At the r²SCAN+rVV10+SOC level, CrSeS [P3m1] shows an average DOS within approximately ±0.2 eV of the Fermi level of 0.507 states/eV per atom, a largest on-site spin moment of 2.760 μB and a largest orbital moment magnitude on any atom of 0.021 μB.
According to DFT-PBEsol, GaAlTa6P [P-6] has an average DOS within approximately ±0.2 eV of the Fermi level of 0.547 states/eV per atom.
According to optB88-vdW, Mo5Ti3 [Imm2] has an average DOS within approximately ±0.2 eV of the Fermi level of 1.125 states/eV per atom.
At the vdW-DF-cx level, MoP2 (molybdenum diphosphide) [Cmc2_1] shows an average DOS within approximately ±0.2 eV of the Fermi level of 0.167 states/eV per atom and an E − E(C2/m) of -20.29 meV atom⁻¹.
At the DFT (LDA) level, Al3Ga2PdZn3 [P-62m] (remark: doubtful) shows an average DOS within approximately ±0.2 eV of the Fermi level of 0.342 states/eV per atom.
According to OFR2, SnTaHfS6 [Cm] has an average DOS within approximately ±0.2 eV of the Fermi level of 0.242 states/eV per atom.
According to DFT-PBEsol, Ga7Bi2 [P-31m] has an average DOS within approximately ±0.2 eV of the Fermi level of 0.438 states/eV per atom.
At the DFT-PBEsol level, Co2Zr3Sc2 [C2/m] shows an average DOS within approximately ±0.2 eV of the Fermi level of 1.123 states/eV per atom, a G_Hill of 37.44 GPa, an E_Hill of 99.85 GPa, a Voigt-Reuss-Hill Poisson ratio ν_VRH of 0.333, a longitudinal sound velocity vl (polycrystalline) of 4.975 km s⁻¹ and a polycrystalline transverse sound velocity of 2.487 km s⁻¹.
According to SOGGA, Sn2NbS6 [C2/m] (+3% axial strain in the [001] direction) has an average DOS within approximately ±0.2 eV of the Fermi level of 0.208 states/eV per atom.
At the DFT-HSE06 level, CuYO3 [R-3c] (biaxially strained by +0.8% in the (0001) plane) shows an average DOS within approximately ±0.2 eV of the Fermi level of 0.167 states/eV per atom, an elastic strain energy of 1.528 meV atom⁻¹ and an average in-plane normal stress (+ tensile, − compressive) of 2.812 GPa.
According to EV93, Gd2BiO2 [I4/mmm] has an average DOS within approximately ±0.2 eV of the Fermi level of 0.132 states/eV per atom, a spin polarisation near the Fermi level of -7.98 % and a largest on-site spin moment of 6.747 μB.
At the rSCAN level, NiBiNO [P4/nmm] (at 12 GPa) shows an average DOS within approximately ±0.2 eV of the Fermi level of 0.215 states/eV per atom.
According to BLYP, CoRu9 [P-6m2] has an average DOS within approximately ±0.2 eV of the Fermi level of 0.883 states/eV per atom, a spin polarisation near the Fermi level of -3.96 % and a largest on-site spin moment of 1.129 μB.
According to r²SCAN-L, Ga2Ru3Ta3 [R3m] has an average DOS within approximately ±0.2 eV of the Fermi level of 0.635 states/eV per atom.
At the SG4 level, Ca2Zn2GeSn [P-6m2] shows an average DOS within approximately ±0.2 eV of the Fermi level of 0.194 states/eV per atom.
According to DFT-r2SCAN, Sn3Sc2N4 [P-3m1] has an average DOS within approximately ±0.2 eV of the Fermi level of 0.115 states/eV per atom.
At the DFT-PBEsol level, ScZrP2 [R-3m] (+2.4% uniaxial strain along [0001]) shows an average DOS within approximately ±0.2 eV of the Fermi level of 0.384 states/eV per atom, an average band velocity magnitude at EF of 6.184 10⁵ m/s, an elastic strain energy of 4.110 meV atom⁻¹ and a uniaxial tensile stress (negative in compression) of 3.178 GPa.
According to r²SCAN+rVV10, CrCo2S4 [I-42m] (remark: doubtful) has an average DOS within approximately ±0.2 eV of the Fermi level of 0.568 states/eV per atom, a spin polarisation near the Fermi level of -23.32 % and a largest on-site spin moment of 1.841 μB.
According to BLYP, Au5Cu3 [I4mm] (at 8 GPa) has an average DOS within approximately ±0.2 eV of the Fermi level of 0.263 states/eV per atom.
According to PBEsol+SOC, Ti4C2AsSe [P-6m2] has an average DOS within approximately ±0.2 eV of the Fermi level of 0.460 states/eV per atom.
At the DFT-PBEsol level, Ti4HfC5 [R-3m] shows an average DOS within approximately ±0.2 eV of the Fermi level of 0.151 states/eV per atom.
At the optB88-vdW level, rutile TaO2 [P42/mnm] shows an average DOS within approximately ±0.2 eV of the Fermi level of 0.383 states/eV per atom.
According to LDA (VWN), AgPd2Hg [Fm-3m] has an average DOS within approximately ±0.2 eV of the Fermi level of 0.277 states/eV per atom and an average band velocity magnitude at EF of 7.763 10⁵ m/s.
According to DFT-HSE06, Ag2B [P6_3/mmc] has an average DOS within approximately ±0.2 eV of the Fermi level of 0.266 states/eV per atom.
According to DFT-PBEsol, WAg [Pm-3m] (at 6 GPa) has an average DOS within approximately ±0.2 eV of the Fermi level of 1.201 states/eV per atom and an average band velocity magnitude at EF of 3.975 10⁵ m/s.
According to DFT-PBEsol, YCaSe2 [R-3m] ((0001)-plane biaxial strain: +4.5%, cell clamped out of plane) has an average DOS within approximately ±0.2 eV of the Fermi level of 0.427 states/eV per atom, an average band velocity magnitude at EF of 5.601 10⁵ m/s, an elastic strain energy of 40.72 meV atom⁻¹ and an average in-plane normal stress (+ tensile, − compressive) of 5.714 GPa.
According to DFT (LDA), PbHgSSe [P2/m] has an average DOS within approximately ±0.2 eV of the Fermi level of 0.262 states/eV per atom.
At the DFT-r2SCAN level, TiNi4 [R-3m] shows an average DOS within approximately ±0.2 eV of the Fermi level of 1.211 states/eV per atom, a spin polarisation near the Fermi level of -50.43 %, a G_Hill of 61.42 GPa, an E_Hill of 165.3 GPa, an elastic constant C11 of 277.1 GPa and an elastic constant C12 of 115.1 GPa.
According to WC, Cu2Pb2PBi3 [C2] has an average DOS within approximately ±0.2 eV of the Fermi level of 0.288 states/eV per atom.
According to TASK, Ge2Si7C [R3m] has an average DOS within approximately ±0.2 eV of the Fermi level of 0.029 states/eV per atom.
At the WC level, RhCoFeV [Pmmm] shows an average DOS within approximately ±0.2 eV of the Fermi level of 0.837 states/eV per atom, an average band velocity magnitude at EF of 3.381 10⁵ m/s, a spin polarisation near the Fermi level of -10.27 % and a largest on-site spin moment of 1.555 μB.
According to DFT-r2SCAN, Pb4SiC3 [P-6m2] has an average DOS within approximately ±0.2 eV of the Fermi level of 0.414 states/eV per atom.